Computed values

Q: What does LDA give for wurtzite AlN containing 66.7 at.% gallium relative to total cations (stress-free, single Ga32Al16N48 special quasirandom structure, collective polarization reversal through the hexagonal-BN-like intermediate) (remark: the same calculation in r2SCAN+rVV10 missed its lab check; real films switch at far lower fields)?
A: The intrinsic switching field from the maximum slope of the energy path, forward is 41.9 MV/cm and the intrinsic coercive field from the maximum slope of the switching path, backward is 41.8 MV/cm.

Q: What does a collision-limit estimate on ωB97M(2)//PBE0-D3(BJ) give for the gas-phase reaction GePhCl3 → GeCl3 + Ph (remark: not checked against measurements)?
A: The log10 of an upper bound on the high-pressure rate constant in s⁻¹ at 200 °C is -22.2, the log10 of an upper bound on the high-pressure rate constant in s⁻¹ at 300 °C is -14.9 and the log10 of an upper bound on the high-pressure rate constant in s⁻¹ at 400 °C is -9.8.

Task: estimate the B2GP-PLYP-D3(BJ)//ωB97X-D3(BJ) result for the gas-phase dissociative ionization e⁻ + GeF4(NHMe2) → GeF3(NHMe2)⁺ + F + 2 e⁻ (remark: not checked against measurements).
Answer: thermochemical threshold Eth(0 K) 11.73 eV

Task: estimate the ωB97M-V without VV10//ωB97X-D3(BJ) result for gaseous AlCl(OH)2 (name: chlorodihydroxoaluminium).
Answer: dipole moment 1.70 D

Task: estimate the PBE0-D3(BJ)//ωB97X-D3(BJ) result for cleavage of the RuHF2–F bond in gas-phase RuHF3 (remark: not checked against measurements; a ground state's spin is unsure).
Answer: bond dissociation energy (BDE) at 0 K 3.03 eV

Q: What does ωB97M-V/SMD//B3LYP-D4 with no outer waters give for the aqueous conversion of [Bi(NH3)(OH)(H2O)5]²⁺ (distorted pentagonal bipyramidal, singlet) to [Bi(NH3)(OH)(H2O)3]²⁺ (square pyramidal, singlet) (water gained or lost referenced to the liquid) (remark: not checked against measurements)?
A: The standard Gibbs energy change at 25 °C is -9.9 kJ mol⁻¹.

Task: estimate the r²SCAN result for Fe on Cu's site in Cu (Fm-3m).
Answer: local magnetic moment on the solute atom 2.9 Bohr magnetons and defect-induced magnetic moment change ΔM 3.0 Bohr magnetons

Task: estimate the DD-PBE0 on HSE06 geometries result for a N vacancy (VN) in disilicon dinitride oxide (No. 36) (charge 0, spin 1/2, about C1 symmetry, nucleus: N with 3 Si at 1.71 to 1.73 Å, 1.72 Å from the atom with the most spin) (remark: a lower, rearranged state exists; the state is in doubt).
Answer: a_iso(¹⁴N) 18.4 MHz, nitrogen-14 anisotropic hyperfine parameter (A∥ − a)/2 1.86 MHz, ¹⁴N nuclear quadrupole coupling constant -2.07 MHz and spin density integrated over the atom's Voronoi cell 0.037 electrons

Task: estimate the r2SCAN+rVV10 result for B2H6 adsorbed on Si(111), with one CH3 on each top Si atom (coverage 0.87 per nm², intact).
Answer: slab deformation energy 0.00 eV, adsorbate strain energy (distortion/interaction analysis) 0.00 eV, interaction energy of the strained adsorbate and surface in the distortion/interaction analysis -0.19 eV and non-local van der Waals contribution to the adsorption energy -0.13 eV

Q: What does r²SCAN give for calcium- and titanium-codoped wurtzite GaN, with 16.7% and 16.7% of cation sites occupied, respectively ((0001)-oriented film at 0% biaxial strain, single Ga32Ca8Ti8N48 special quasirandom structure, monodomain) (remark: not checked against measurements)?
A: The elastic tensor component C11 is 260 GPa, the elastic tensor component C12 is 125 GPa, the elastic tensor component C13 is 106 GPa, the elastic tensor component C33 is 240 GPa and the elastic tensor component C44 is 69 GPa.

Task: estimate the r2SCAN-D4/SMD//B3LYP-D4 result for the breaking of the Si-O bond in a cluster model of SiO2, Si(OH)2F-OSi(OH)3, on reaction with H3PO4 in the aqueous phase (microsolvated by 3 extra waters, 1 mol/L etchant, associative route) (remark: this method missed its lab check).
Answer: relative free energy of the product complex (PC) at 25 °C, with the sum of the isolated reactants set to zero 22.0 kJ mol⁻¹

Q: What does PBE0-D3(BJ)//ωB97X-D3(BJ) give for gaseous GaO⁺ (triplet, cation of: gallium monoxide) (remark: the singlet is spin-contaminated, so the true gap is probably about twice this)?
A: The singlet–triplet splitting ΔEST (singlet minus triplet, no ZPE) is 0.32 eV.

Task: estimate the B2GP-PLYP-D3(BJ)//ωB97X-D3(BJ) result for gaseous TiMeCl (name: chloro(methyl)titanium) (remark: not checked against measurements; spin-contaminated).
Answer: vertical EA 0.67 eV

Task: estimate the r2SCAN+rVV10 result for Sc,F-codoped polar orthorhombic ZrO2 (Pca2₁) with Sc on 6.25% of cation sites and F on 3.12% of anion sites (σ = 0, single SQS configuration, Zr30Sc2O62F2) (remark: not checked against measurements).
Answer: arithmetic mean of the Voigt and Reuss bulk moduli 208 GPa and polycrystalline shear modulus in the Hill approximation 107 GPa

Q: What does HSE06 (partly with r2SCAN force constants) + T-matrix and Boltzmann transport give for B on the In site (BIn) in cubic indium(III) arsenide (No. 216) (neutral, defect concentration 1 × 10²⁰ cm⁻³) (remark: the same calculation in r2SCAN missed its lab check)?
A: The lattice thermal conductivity at 300 K with a boundary scattering length of 20 nm is 2.72 W/m·K, the lattice thermal conductivity at 300 K with a boundary scattering length of 100 nm is 5.48 W/m·K and the lattice thermal conductivity at 300 K with a boundary scattering length of 1000 nm is 10.9 W/m·K.

Task: estimate the PBEsol result for interstitial O in a W(001)/orthorhombic Hf0.5Zr0.5O2/W(001) stack (1.6 Å from the outermost atomic plane of the electrode at interface 2, 7.5×10¹³ cm⁻²) (remark: one site in one model).
Answer: defect-to-electrode electron transfer (Bader charge analysis) -0.89 and oxygen Bader charge -1.27 e

Task: estimate the PBE0-D3(BJ)//ωB97X-D3(BJ) result for the gas-phase ion-pair formation e⁻ + Ti(NHMe)(OMe)3 → Ti(OMe)3⁻ + NHMe⁺ (rearranged) + e⁻ (remark: not checked against measurements).
Answer: thermochemical threshold Eth(0 K) 9.25 eV

Task: estimate the ωB97M-V//ωB97X-D3(BJ) result for the gas-phase dissociative electron attachment e⁻ + PHMe → PH⁻ + CH3 (remark: not checked against measurements).
Answer: thermochemical threshold Eth(0 K) 1.90 eV

Task: estimate the HSE06 result for an O vacancy decorated with H and F near the interface of amorphous HfO2 on amorphous In3GaZn2O8 (z = 0.5 Å into amorphous In3GaZn2O8, with z = 0 at interface 1) (remark: one site in one model).
Answer: net spin magnetic moment in charge state +2 0.00 Bohr magnetons

Q: What does LAK + Landauer transport give for the asymmetric 21.8° grain boundary (1 -5 3)/(1 -17 5) (Σ21) in bcc Mo (remark: the same calculation in r2SCAN missed its lab check)?
A: The Sharvin-corrected specific resistance is 0.893 fΩ m², the average electron reflection coefficient, incident from the (1 -5 3) grain is 50.4 %, the average electron reflection coefficient, incident from the (1 -17 5) grain is 51.9 % and the ballistic Landauer conductance per unit area is 0.5727 ×10¹⁵ S/m².

Q: What does DD-r2SCAN give for Hg on the Hf site (HgHf) in monoclinic hafnium dioxide (No. 14) (total magnetic moment 1 μB for q = -3 and 0 μB for q = -4, metastable configuration at q = -4) (remark: one charge is never the lowest (negative U); the host also self-traps holes; such values missed their lab check)?
A: The vertical PL energy, valence band hole captured by the defect at q = -4 is 3.46 eV.

Task: estimate the HSE06 on r2SCAN geometries result for an In atom (bonded to 5 O; to 6 O without the defect; 3.27 Å from the defect) at interstitial H (charge +1; as a hydroxyl; nearest metals In at 2.5 Å, In at 2.7 Å, In at 2.7 Å, In at 2.7 Å and Zn at 2.7 Å) in a-InGaZnO (In:Ga:Zn = 2:2:1) (remark: such values missed their lab check, which had only other elements; a learned potential made the glass; includes a lasting rearrangement of the glass).
Answer: ¹¹⁵In NQCC (C_Q) -342 MHz

Task: estimate the r2SCAN-D4/SMD//B3LYP-D4 result for the aqueous reaction with reactants HF and Ti(OH)3(NH2) and products NH3 and TiF(OH)3 (purely implicit solvation in pure water, undissociated molecules at 1 M) (remark: checked against only a few measurements; the continuum hydrates HF too weakly).
Answer: change in Gibbs energy on reaction at 25 °C -68.9 kJ mol⁻¹

Task: estimate the ωB97M(2)//PBE0-D3(BJ) result for the gas-phase reaction Y(OtBu)3 + H2O → Y(OH)(OtBu)2 + tBuOH (remark: not checked against measurements).
Answer: ΔrH(298 K) 9.1 kJ mol⁻¹